DFT results

We ran optB86b-vdW on rock-salt KBr and found that its net magnetic moment μ is 0.00 Bohr magnetons per atom.

When S3O8 [#1] is calculated with r2SCAN+rVV10, the net magnetic moment μ is 0.00 Bohr magnetons per atom.

When Li3MnOF3 [#129] is calculated with r2SCAN+U, the net magnetic moment μ is 0.00 Bohr magnetons per atom.

When PtAu2Te6 [#162] is calculated with r2SCAN+rVV10, the net magnetic moment μ is 0.00 Bohr magnetons per atom.